Computed values

We ran PBEsol on HSE06 geometries on an O vacancy next to substitutional W on the Hf site (V(O)–W(Hf)) in HfZrO₄ in Pc, No. 7 (polar orthorhombic phase, Hf and Zr in alternate (001) planes, charge +1, spin 1/2, on the O site with 2 Hf and 2 Zr at a mean 2.19 Å, about C1 symmetry, nucleus: Zr with 7 O at 2.02 to 2.27 Å, 3.44 Å from the atom with the most spin) (remark: not checked against measurements; the sign means little, as η is near 1) and found that its C_Q(⁹¹Zr) is -20.1 MHz.
When Cl on O's site next to interstitial H in monoclinic ZrO2 in P21/c (charge -1, spin 1/2, on the O site with 3 Zr at a mean 2.09 Å, about C1 symmetry, nucleus: Zr with 6 O at 2.04 to 2.38 Å, 1 H at 2.11 Å and 1 Cl at 2.73 Å, 3.56 Å from the atom with the most spin) is calculated with PBEsol on HSE06 geometries (remark: not checked against measurements), the C_Q(⁹¹Zr) is -38.4 MHz.